GaInO4Zn (P2/m, No. 10), magnesium–vacancy defect pair (Mg_{Zn}–V_{Zn}), Ga and Zn ordered in rows, charge -2, atom: O with 2 Ga at 1.83 Å and 1 Mg at 2.08 Å, 2.1 Å from the defect by PBEsol ΔSCF on r2SCAN geometries (remark: such values missed their lab check) → core-level O 1s binding-energy shift (relative to the same site in the perfect crystal) -1.31 eV, core-level O 1s binding-energy shift (relative to the mean over O's sites in the perfect crystal) -1.04 eV